Computed values

Task: estimate the optB88-vdW result for Nb2MoRu9 (P4/mmm) (remark: doubtful: it includes the strain energy of another functional's geometry).
Answer: heat of formation -0.08 eV/atom

Q: What does PBE give for a 2D slab of TaWS4?
A: The heat of formation is -0.94 eV/atom.